Simulation summary

DFT (r2SCAN) predicts that monoclinic Ag5SbO5 (space group C2/m, no. 12) has a formation energy of -0.56 eV atom⁻¹. r2SCAN+rVV10 gives triclinic USe2Br2 (space group P-1, no. 2) a formation energy of -1.31 eV atom⁻¹. DFT (r2SCAN) predicts that tetragonal Sr-Ca-Ag compound SrCa3Ag4 (space group P4/mmm, no. 123) has a formation energy of -0.26 eV atom⁻¹. r2SCAN+rVV10 gives inverse perovskite Ba3PbO a formation energy of -1.65 eV atom⁻¹. DFT (r2SCAN) gives monoclinic NaBrO2 (space group P21/c, no. 14) a formation energy of -0.59 eV atom⁻¹. DFT (r2SCAN) predicts that tetragonal Ca2Ga7Ge (calcium gallium germanide) (space group P-4m2, no. 115) has a formation energy of -0.37 eV atom⁻¹. r2SCAN+rVV10 predicts that monoclinic K(NH3)2I (space group C2/c, no. 15) has a formation energy of -0.62 eV atom⁻¹. DFT (r2SCAN) gives rhombohedral Li3PtIn3O8 (lithium platinum indium oxide) (space group R-3m, no. 166) a formation energy of -1.70 eV atom⁻¹. DFT (r2SCAN) gives Ag5Cd8 (space group I-43m) a formation energy of -0.06 eV atom⁻¹. Measurements on it find a formation enthalpy of -76.1 kJ/mol, or -0.0607 eV/atom (298 K). DFT (r2SCAN) predicts that hexagonal Co-Rh-Pt compound Co6RhPt (space group P-6m2, no. 187) has a formation energy of -0.05 eV atom⁻¹. DFT (r2SCAN) predicts that orthorhombic RaLa2H8 (radium lanthanum hydride) (space group Immm, no. 71) has a formation energy of -0.62 eV atom⁻¹. r2SCAN+rVV10 predicts that triclinic C17H17I2N2P (space group P-1, no. 2) has a formation energy of 0.00 eV atom⁻¹. DFT (r2SCAN) gives trigonal Y-Sc-Cu-Ga compound YScCu2Ga2 (space group P-3m1, no. 164) a formation energy of -0.58 eV atom⁻¹. r2SCAN+rVV10 gives trigonal Bi2Se2ICl (space group P3m1, no. 156) a formation energy of -0.64 eV atom⁻¹. DFT (r2SCAN) gives orthorhombic V-Pd-Au compound V2Pd5Au (space group Pbam, no. 55) a formation energy of -0.27 eV atom⁻¹. DFT (r2SCAN) predicts that monoclinic Li3In2(PO4)3 has a formation energy of -2.38 eV atom⁻¹. r2SCAN+rVV10 gives orthorhombic CsLaZnSe3 (cesium lanthanum zinc selenide) (space group Cmcm, no. 63) a formation energy of -1.68 eV atom⁻¹. DFT (r2SCAN) gives monoclinic MnScSe3 (manganese scandium selenide) (space group C2/m, no. 12) a formation energy of -1.28 eV atom⁻¹. DFT (r2SCAN) gives Zr2Rh3Pd3 (space group Pmmm) a formation energy of -0.76 eV atom⁻¹. DFT (r2SCAN) gives CsRb2CdH5 (space group I4/mcm) a formation energy of -0.26 eV atom⁻¹. DFT (r2SCAN) gives tetragonal RhPt12Sb3 (rhodium platinum antimonide) (space group P4/mmm, no. 123) a formation energy of -0.10 eV atom⁻¹. r2SCAN+U+rVV10 gives tetragonal Rb2WI6 (rubidium tungsten iodide) (space group I4/m, no. 87) a formation energy of -0.88 eV atom⁻¹. DFT (r2SCAN) gives Ba4PbO5 (space group I4) a formation energy of -2.46 eV atom⁻¹. DFT (r2SCAN) gives V2NiRh (space group I4/mmm) a formation energy of -0.31 eV atom⁻¹.